## LaBi₃Te₆ (space group P2₁/m, monoclinic)
r2SCAN+rVV10 results
remark: with spin-orbit coupling
energy above competing phases: 31 meV/atom

## Rh₃InSnSe₂ (space group R3̄m, rhombohedral)
r2SCAN+rVV10 results
energy above competing phases: 5 meV/atom
cohesive energy: 4.67 eV/atom

## CrZrVTe4 (space group Cm)
DFT-r2SCAN results
remark: with spin-orbit coupling
energy above competing phases: 51 meV/atom

## RbAu₃Se₂ (space group P3̄m1, trigonal)
r2SCAN+rVV10 results
remark: with spin-orbit coupling
energy above competing phases: 49 meV/atom

## Ga4SnBi2Te (space group I-42m)
r2SCAN+rVV10 results
remark: with spin-orbit coupling
energy above competing phases: 41 meV/atom

## CaPr₂Te₄ (space group I4̄2d, tetragonal)
r2SCAN+rVV10 results
remark: with spin-orbit coupling
energy above competing phases: 31 meV/atom

## Lu7Bi8RuO32 (space group P1)
B3LYP results
remark: with spin-orbit coupling
energy above competing phases: 101 meV/atom

## Y₂IrO₆ (space group P2₁/c, monoclinic)
DFT-r2SCAN results
remark: with spin-orbit coupling
energy above competing phases: 43 meV/atom

## LaAuSb₂ (space group P4/nmm, tetragonal)
DFT-r2SCAN results
remark: with spin-orbit coupling
energy above competing phases: 48 meV/atom

## Ti₇Sn₁₆SiO₃₂ (space group I222, orthorhombic)
r2SCANh results
remark: with spin-orbit coupling
energy above competing phases: 64 meV/atom

## ScPd₆Bi (space group Fm3̄m, cubic)
DFT-r2SCAN results
remark: with spin-orbit coupling
energy above competing phases: 46 meV/atom

## NiAs-type NiBi (space group P6₃/mmc, hexagonal)
DFT-r2SCAN results
remark: with spin-orbit coupling
energy above competing phases: 92 meV/atom

## SrBi₂Te₄ (space group R3̄m, rhombohedral)
DFT-r2SCAN results
remark: with spin-orbit coupling
energy above competing phases: 42 meV/atom

## LuTe₃ (space group Cmcm, orthorhombic)
r2SCAN+rVV10 results
remark: with spin-orbit coupling
energy above competing phases: 34 meV/atom

## CoSbS (space group P2₁3, cubic)
r2SCAN+rVV10 results
energy above competing phases: 17 meV/atom

## Mn₄Fe₂Ga₃ (space group P3̄m1, trigonal)
DFT-r2SCAN results
energy above competing phases: 53 meV/atom
states at Fermi level: 0.56 per eV per atom

## Lu₇Bi₈RhO₃₂ (space group C2, monoclinic)
B3LYP results
remark: with spin-orbit coupling
energy above competing phases: 98 meV/atom

## Cu2SiTeS2 (space group Imm2)
DFT-r2SCAN results
remark: with spin-orbit coupling
energy above competing phases: 31 meV/atom

## Zr7Pd16Ga8Bi (space group Fm-3m)
DFT-r2SCAN results
remark: with spin-orbit coupling
energy above competing phases: 92 meV/atom

## Cu₄Sn (space group I4/m, tetragonal)
DFT-r2SCAN results
remark: with spin-orbit coupling
energy above competing phases: 51 meV/atom

## YBi₂₄Ga₇O₄₈ (space group Cm, monoclinic)
r2SCANh results
remark: with spin-orbit coupling
energy above competing phases: 98 meV/atom

## Al4SiC4 (space group P63mc)
DFT-r2SCAN results
energy above competing phases: 149 meV/atom
cohesive energy: 5.59 eV/atom

## CaZnBi₂ (space group P4/nmm, tetragonal)
DFT-r2SCAN results
remark: with spin-orbit coupling
energy above competing phases: 62 meV/atom

## Bi₁₅GaZr₈O₄₀ (space group P1, triclinic)
r2SCANh results
remark: with spin-orbit coupling
energy above competing phases: 84 meV/atom